* amorphous InGaZnO4, nearest metal to an H on metal at an O vacancy holding two H (charge 0): r2SCAN ΔSCF (remark: not checked against measurements; a learned potential made the glass; some sites include a lasting rearrangement of the glass) Ga 2p BE shift vs. the defect-free film's Ga mean (average of 7 Ga sites) 0.08 eV, lowest Ga 2p chemical shift from the mean gallium binding energy in the defect-free film (7 sites where the atom is gallium) -0.29 eV, E_b(Ga 2p, highest of 7 Ga sites) − E_b(Ga 2p, defect-free film mean) 0.27 eV, Ga 2p ΔBE spread (1σ over the 7 selected sites that are Ga) 0.20 eV, In 3d BE shift vs. the defect-free film's In mean (average of 8 In sites) 0.04 eV, lowest In 3d chemical shift from the mean indium binding energy in the defect-free film (8 sites where the atom is indium) -0.22 eV
* amorphous In-Ga oxide (In:Ga = 1:5), Ga atom (neighbours O at 1.80, 1.93, 2.11 and 2.23 Å; H at 1.56 Å; nearest metal Ga at 2.89 Å; 1.56 Å from the defect) at interstitial H (charge -1; as H on metal; nearest metals Ga at 1.6 Å, Ga at 2.0 Å, Ga at 2.4 Å, In at 3.1 Å and Ga at 3.2 Å): r2SCAN ΔSCF (remark: not checked against measurements; a learned potential made the glass; usually not the lowest form at this charge; without the cell's charged background, about 0.2 eV higher per unit of positive charge) Ga 2p chemical shift in binding energy, referenced to the average of all Ga sites in the defect-free film -0.27 eV
* amorphous Ga-Zn oxide (Ga:Zn = 5:1), Ga atom (with a share of the trapped electrons; neighbours O at 1.88, 1.92 and 1.94 Å; nearest metal Ga at 2.41 Å; 3.23 Å from the defect) at interstitial H (charge -1; as a hydroxyl; nearest metals Ga at 2.3 Å, Ga at 2.4 Å, Ga at 2.4 Å, Ga at 2.9 Å and Ga at 3.0 Å): r2SCAN ΔSCF (remark: not checked against measurements; a learned potential made the glass; metals trap two of the electrons, and in HSE06 such forms are almost never as stable as charge +1; without the cell's charged background, about 0.2 eV higher per unit of positive charge) Ga 2p chemical shift in binding energy, referenced to the average of all Ga sites in the defect-free film -0.59 eV
* a-Ga2O3, Ga atom (neighbours O at 1.81, 1.84, 1.85 and 1.91 Å; nearest metal Ga at 3.12 Å; 2.4 Å from the defect) at interstitial H (charge +1; as a hydroxyl; nearest metals Ga at 2.3 Å, Ga at 2.4 Å, Ga at 2.4 Å, Ga at 2.8 Å and Ga at 3.0 Å): HSE06 ΔSCF on r2SCAN geometries (remark: not checked against measurements; a learned potential made the glass; without the cell's charged background, about 0.2 eV higher per unit of positive charge) Ga 2p chemical shift in binding energy, referenced to the average of all Ga sites in the defect-free film 0.57 eV
* amorphous InGaZnO_x (In/Ga/Zn molar ratio 1/3/6), Ga atom (with a share of the trapped electrons; neighbours O at 1.82, 1.87 and 1.93 Å; nearest metal Ga at 2.34 Å; 4.9 Å from the defect) at interstitial H (charge -1; as a hydroxyl; nearest metals Ga at 2.4 Å, Zn at 2.5 Å, Zn at 2.6 Å, Zn at 2.7 Å and Ga at 2.9 Å): LAK ΔSCF on r2SCAN geometries (remark: not checked against measurements; a learned potential made the glass; metals trap two of the electrons, and in HSE06 such forms are almost never as stable as charge +1; includes a lasting rearrangement of the glass; without the cell's charged background, about 0.2 eV higher per unit of positive charge) Ga 2p chemical shift in binding energy, referenced to the average of all Ga sites in the defect-free film -0.52 eV
* amorphous InGaZnO_x (In/Ga/Zn molar ratio 1/1/2), Ga atom (neighbours O at 1.82, 1.83, 1.84 and 1.85 Å; nearest metal Ga at 2.99 Å; 3.81 Å from the defect) at interstitial H (charge +1; as a hydroxyl; nearest metals Zn at 2.3 Å, Zn at 2.6 Å, Zn at 2.6 Å, In at 2.7 Å and In at 2.8 Å): HSE06 ΔSCF on r2SCAN geometries (remark: not checked against measurements; a learned potential made the glass; without the cell's charged background, about 0.2 eV higher per unit of positive charge) Ga 2p chemical shift in binding energy, referenced to the average of all Ga sites in the defect-free film -0.23 eV
* amorphous InGaZnO_x (In/Ga/Zn molar ratio 2/1/1), Ga atom (neighbours O at 1.82, 1.85 and 1.92 Å; H at 1.61 Å; nearest metal Zn at 2.79 Å; 1.61 Å from the defect) at an O vacancy holding one H (charge +1; as H on metal; the missing O was bonded to 1 Ga and 2 Zn; nearest metals Ga at 1.9 Å, Zn at 2.0 Å, Zn at 2.8 Å, Zn at 3.0 Å and Zn at 3.3 Å): r2SCAN ΔSCF (remark: not checked against measurements; a learned potential made the glass; without the cell's charged background, about 0.2 eV higher per unit of positive charge) Ga 2p chemical shift in binding energy, referenced to the average of all Ga sites in the defect-free film 0.60 eV
* amorphous InGaZnO_x (In/Ga/Zn molar ratio 3/1/1), Ga atom (neighbours O at 1.93, 1.94, 1.98 and 1.98 Å; H at 1.74 Å; nearest metal In at 3.12 Å; 1.58 Å from the defect) at an O vacancy holding one H (charge +1; as H on metal; the missing O was bonded to 2 In and 1 Ga; nearest metals Ga at 1.6 Å, In at 2.2 Å, In at 2.6 Å, In at 3.2 Å and In at 3.6 Å): r2SCAN ΔSCF (remark: not checked against measurements; a learned potential made the glass; without the cell's charged background, about 0.2 eV higher per unit of positive charge) Ga 2p chemical shift in binding energy, referenced to the average of all Ga sites in the defect-free film 0.46 eV
* amorphous InGaZnO_x (In/Ga/Zn molar ratio 1/2/1), Ga atom (neighbours O at 1.84, 1.85 and 1.92 Å; H at 1.58 Å; nearest metal Zn at 3.00 Å; 1.58 Å from the defect) at interstitial H (charge -1; as H on metal; nearest metals Ga at 1.6 Å, Zn at 2.1 Å, Ga at 2.7 Å, Ga at 3.1 Å and Ga at 3.2 Å): HSE06 ΔSCF on r2SCAN geometries (remark: not checked against measurements; a learned potential made the glass; usually not the lowest form at this charge; includes a lasting rearrangement of the glass; without the cell's charged background, about 0.2 eV higher per unit of positive charge) Ga 2p chemical shift in binding energy, referenced to the average of all Ga sites in the defect-free film -0.67 eV
* amorphous InGaZnO_x (In/Ga/Zn molar ratio 3/1/2), Ga atom (neighbours O at 1.82, 1.82, 1.84 and 1.93 Å; nearest metal Zn at 2.80 Å), pristine, quenched model 2: LAK ΔSCF on r2SCAN geometries (remark: not checked against measurements; a learned potential made the glass) Ga 2p chemical shift in binding energy, referenced to the average of all Ga sites in the defect-free film -0.18 eV
* amorphous InGaO_x (In/Ga = 1/1), Ga atom (with a share of the trapped electrons; neighbours O at 1.86, 1.88 and 1.97 Å; nearest metal Ga at 2.58 Å; 1.53 Å from the defect) at an O vacancy (charge 0; the missing O was bonded to 1 In and 2 Ga; nearest metals Ga at 1.5 Å, Ga at 1.6 Å, In at 2.3 Å, In at 3.5 Å and Ga at 3.6 Å): r2SCAN ΔSCF (remark: not checked against measurements; a learned potential made the glass; includes a lasting rearrangement of the glass) Ga 2p chemical shift in binding energy, referenced to the average of all Ga sites in the defect-free film -0.24 eV
* amorphous GaZnO_x (Ga/Zn = 2/1), Ga atom (neighbours O at 1.86, 1.97, 1.99 and 1.99 Å; H at 1.62 Å; nearest metal Ga at 2.69 Å; 1.62 Å from the defect) at an O vacancy holding one H (charge -1; as H on metal; the missing O was bonded to 3 Ga; nearest metals Ga at 1.8 Å, Ga at 2.4 Å, Ga at 2.5 Å, Ga at 2.6 Å and Zn at 3.0 Å): LAK ΔSCF on r2SCAN geometries (remark: not checked against measurements; a learned potential made the glass; metals trap two of the electrons, and in HSE06 such forms are almost never as stable as charge +1; without the cell's charged background, about 0.2 eV higher per unit of positive charge) Ga 2p chemical shift in binding energy, referenced to the average of all Ga sites in the defect-free film -0.81 eV
* SiO2/GaN stack with interfaces on the polar GaN faces, Ga atom (bonded to 1 H at 1.78 Å and 4 N at 1.98 to 2.02 Å; bonded to the added H; 4.0 Å into the GaN from the interface at the N face (000-1) of GaN) at interstitial H (charge -1; 4.6 Å into the GaN from the interface at the N face (000-1) of GaN) in a stack: PBEsol ΔSCF on HSE06 geometries (remark: atoms' shifts narrowly missed their lab check; one small model of the interface) Ga 2p BE shift vs. the same atom without the defect -0.71 eV, initial-state term of ΔE_B(Ga 2p) relative to the same atom in the defect-free model -0.69 eV, Ga 2p ΔBE, final-state part (with defect minus without, same atom) -0.02 eV
* zincblende GaAs (F-43m), substitutional B on the As site, charge -2, atom: Ga with 1 B at 2.08 Å and 3 As at 2.53 Å, 2.1 Å from the defect: HSE06 ΔSCF on r2SCAN geometries (remark: such values missed their lab check, which had only other elements; one k-point can split like atoms by about 0.3 eV) change in gallium 2p binding energy from its perfect-crystal value -1.00 eV
* a-Al2O3/a-InGaZn4O7 stack, Ga atom (bonded to 4 O at 1.83 to 1.95 Å; at the interface) in a stack: HSE06 ΔSCF (remark: atoms' shifts narrowly missed their lab check; one small model of the interface) Ga 2p chemical shift from the average binding energy in the bulk-like region of the amorphous InGaZn4O7 0.96 eV
* Si3N4/GaN stack with interfaces on the polar GaN faces, Ga atom (bonded to 4 N at 1.92 to 1.97 Å; 0.8 Å into the GaN from the interface at the Ga face (0001) of GaN) in a stack: r2SCAN ΔSCF on HSE06 geometries (remark: atoms' shifts narrowly missed their lab check; one small model of the interface) Ga 2p XPS peak shift toward higher binding energy from the average position inside the GaN 0.14 eV